reaction of B(OH)2–OB(OH)2 (model compound for B2O3) with HF and the H3O⁺ ion that cleaves the B–O linkage in water, 3 extra explicit H2O, [preassociated etchant] = 1 M, associative mechanism | r²SCAN-D4/SMD//B3LYP-D4 (remark: this method missed its lab check) | Gibbs free energy of activation ΔG‡ at 25 °C for the greatest climb from the reactants or any previously reached minimum 45.1 kJ/mol | log₁₀(k_TST/s⁻¹) per bond (25 °C, [preassociated etchant] = 1 M) 4.9
breaking of the Si-N bond by OH⁻(aq) in SiN_x modeled as the cluster Si(NH2)F2-N(SiH3)2, associative alternative to the lowest reaction path identified, at 1 M etchant with 3 more explicit waters | LC-ωPBE-D3(BJ)/SMD//B3LYP-D4 (remark: this method missed its lab check; ωB97M-V's Si-N barriers are far below those from measured etch rates) | Gibbs free energy of activation ΔG‡ at 25 °C for the greatest climb from the reactants or any previously reached minimum 65.2 kJ/mol
the aqueous cleavage of the Si-N bond of Si(NHSiH3)F2-NHSiH3 (a cluster model of silicon nitride) by HF2⁻, 3 further explicit waters, etchant at 1 mol/L, associative path | LC-ωPBE-D3(BJ)/SMD//B3LYP-D4 (remark: this method missed its lab check; ωB97M-V's Si-N barriers are far below those from measured etch rates) | Gibbs free energy of activation ΔG‡ at 25 °C for the greatest climb from the reactants or any previously reached minimum 35.4 kJ/mol | base-10 logarithm of the per-bond Eyring rate in s⁻¹ at 25 °C and an etchant concentration of 1 mol L⁻¹ 6.6
breaking of the Si-N bond by OH⁻(aq) in SiN_x modeled as the cluster Si(OH)3-N(SiH3)2, associative alternative to the lowest reaction path identified, at 1 M etchant with 3 more explicit waters | LC-ωPBE-D3(BJ)/SMD//B3LYP-D4 (remark: this method missed its lab check; ωB97M-V's Si-N barriers are far below those from measured etch rates) | Gibbs free energy of activation ΔG‡ at 25 °C for the greatest climb from the reactants or any previously reached minimum 83.6 kJ/mol
aqueous cleavage of the Si-F bond of Si(SiH3)3-F (a cluster model of silicon after a halogen's etch) by HO2⁻ (keeping its O-O bond), extra explicit waters: 3, etchant: 1 M, mechanism: associative | LC-ωPBE-D3(BJ)/SMD//B3LYP-D4 (remark: this method missed its lab check) | largest free energy barrier at 25 °C measured from the reactants or any preceding on- or off-pathway minimum 46.4 kJ/mol | base-10 logarithm of the per-bond Eyring rate in s⁻¹ at 25 °C and an etchant concentration of 1 mol L⁻¹ 4.7
aqueous Ga-Sb scission with H3PO4 as the etching species (Ga(OH)2(H2O)-SbH2 cluster for GaSb), 3 additional explicit water molecules, 1 M etchant, pathway in which the metal first binds the incoming group | ωB97M-V/SMD//B3LYP-D4 (remark: this method missed its lab check; the metal has fewer neighbors than in many solids, so may react far more easily than its film; the metal may hold too few waters; ωB97M-V's barriers on metals are below measured ones) | Gibbs free energy of activation ΔG‡ at 25 °C for the greatest climb from the reactants or any previously reached minimum 91.4 kJ/mol | base-10 logarithm of the per-bond Eyring rate in s⁻¹ at 25 °C and an etchant concentration of 1 mol L⁻¹ -3.2
aqueous cleavage of the Si-O bond of Si(CH3)-O at a corner of the cage Si4O6, whose other corners bear H (a cluster model of a low-k organosilicate) by OH⁻, with 3 extra explicit water molecules and 1 M etchant, via a direct route with no adduct, other than the lowest route identified | ωB97M-V/SMD//B3LYP-D4 (remark: this method missed its lab check) | Gibbs free energy of activation ΔG‡ at 25 °C for the greatest climb from the reactants or any previously reached minimum 66.3 kJ/mol
Si-O bond-breaking step in wet etching of SiO2 (modeled by the Si(OSiH3)3-OH cluster) by liquid water, in neat water with 3 additional explicit waters, associative route | ωB97M-V/SMD//B3LYP-D4 (remark: this method missed its lab check) | Gibbs free energy of activation ΔG‡ at 25 °C for the greatest climb from the reactants or any previously reached minimum 81.7 kJ/mol | log10 of the reaction rate per bond in 1/s from the Eyring equation for pure water at 25 °C -1.5
aqueous cleavage of the Si-O bond of Si(OH)3-OCH3 (a cluster model of deposited SiO2) by F⁻, extra explicit waters: 3, etchant: 1 M, mechanism: associative | LC-ωPBE-D3(BJ)/SMD//B3LYP-D4 (remark: this method missed its lab check) | Gibbs free energy of activation ΔG‡ at 25 °C for the greatest climb from the reactants or any previously reached minimum 78.9 kJ/mol | base-10 logarithm of the per-bond Eyring rate in s⁻¹ at 25 °C and an etchant concentration of 1 mol L⁻¹ -1.0
HF attack on a Ge(OH)3-OSiH3 cluster representing oxidized SiGe with Ge–O bond rupture in aqueous medium, extra explicit waters: 3, etchant: 1 M, mechanism: associative | LC-ωPBE-D3(BJ)/SMD//B3LYP-D4 (remark: this method missed its lab check) | Gibbs free energy of activation ΔG‡ at 25 °C for the greatest climb from the reactants or any previously reached minimum 38.1 kJ/mol | base-10 logarithm of the per-bond Eyring rate in s⁻¹ at 25 °C and an etchant concentration of 1 mol L⁻¹ 6.1
OH⁻-induced splitting of Al(OH)2(H2O)-NHAl(OH)2(H2O) (AlN model cluster) at its Al–N bond under aqueous conditions, reactants plus 3 explicit H2O, etchant conc. 1 M, hydrolysis route | DLPNO-CCSD(T)/CBS//B3LYP-D4 plus ωB97M-V/SMD solvation (remark: this method missed its lab check; the metal has fewer neighbors than in many solids, so may react far more easily than its film; the metal may hold too few waters; ωB97M-V's barriers on metals are below measured ones; forms with a further bridge, which can be much lower, were left out) | Gibbs free energy of activation ΔG‡ at 25 °C for the greatest climb from the reactants or any previously reached minimum 53.8 kJ/mol | base-10 logarithm of the per-bond Eyring rate in s⁻¹ at 25 °C and an etchant concentration of 1 mol L⁻¹ 3.4
HF-induced Si-Si cleavage of the SiGe model cluster SiH2(OH)-Si(SiH3)2GeH3 in water, associative alternative to the lowest reaction path identified, at 1 M etchant with 3 more explicit waters | ωB97M-V/SMD//B3LYP-D4 (remark: this method missed its lab check) | Gibbs free energy of activation ΔG‡ at 25 °C for the greatest climb from the reactants or any previously reached minimum 60.7 kJ/mol
the aqueous cleavage of the Si-O bond of Si(OPO(OH)2)(OSiH3)2-OSiH3 (a cluster model of SiO2) by F⁻, 3 further explicit waters, etchant at 1 mol/L, associative path | r²SCAN-D4/SMD//B3LYP-D4 (remark: this method missed its lab check) | Gibbs free energy of activation ΔG‡ at 25 °C for the greatest climb from the reactants or any previously reached minimum 19.2 kJ/mol | base-10 logarithm of the per-bond Eyring rate in s⁻¹ at 25 °C and an etchant concentration of 1 mol L⁻¹ 9.4
aqueous cleavage of the Ge-Si bond of Ge(OSiH3)(SiH3)2-SiH3 (a cluster model of SiGe under its native oxide) by F⁻, extra explicit waters: 3, etchant: 1 M, mechanism: associative | ωB97M-V/SMD//B3LYP-D4 (remark: this method missed its lab check; ωB97M-V's barriers for Ge and SiGe are far above those from measured etch rates) | Gibbs free energy of activation ΔG‡ at 25 °C for the greatest climb from the reactants or any previously reached minimum 144.8 kJ/mol | base-10 logarithm of the per-bond Eyring rate in s⁻¹ at 25 °C and an etchant concentration of 1 mol L⁻¹ -12.6 | log k2 (Eyring, per bond, k2 in M⁻¹ s⁻¹, 25 °C, infinite dilution) -12.6
aqueous oxidation of the Si-Si bond of Si(SiH3)F2-SiH3 (a cluster model of silicon) by peracetic acid with HF, stepwise oxidation mechanism, with 3 additional explicit waters, etchant as a preformed complex at 1 M | r²SCAN-D4/SMD//B3LYP-D4 (remark: this method missed its lab check) | Gibbs free energy of activation ΔG‡ at 25 °C for the greatest climb from the reactants or any previously reached minimum 29.4 kJ/mol | log₁₀(k_TST/s⁻¹) per bond (25 °C, [preassociated etchant] = 1 M) 7.6
HF2⁻-induced splitting of B(OH)2-OB(OH)2 (B2O3 model cluster) at its B–O bond under aqueous conditions, extra explicit waters: 3, etchant: 1 M, mechanism: associative | LC-ωPBE-D3(BJ)/SMD//B3LYP-D4 (remark: this method missed its lab check) | Gibbs free energy of activation ΔG‡ at 25 °C for the greatest climb from the reactants or any previously reached minimum 52.4 kJ/mol | base-10 logarithm of the per-bond Eyring rate in s⁻¹ at 25 °C and an etchant concentration of 1 mol L⁻¹ 3.6